First-principles data

Al5InPAs5 in R3
functional: DFT-r2SCAN
E_form: -0.6 eV atom⁻¹

In5Al2PAs6 in Imm2, Hf substituting for In (site 2 of 5), 1 in 10
functional: SevenNet-l3i5 (machine-learned potential)
ΔE_sub: -0.3 eV

Cd4SeTe3 in Pc, Bi_Te (site 2 of 3), 1 in 12
functional: DFT-PBEsol
ΔE_sub: 1.8 eV

Hf3Zr2Mn in Cmmm, (100) surface, 4.9 Å film
functional: rev-vdW-DF2
remark: doubtful: it includes the strain energy of another functional's geometry
surface formation energy: 1.7 J m-2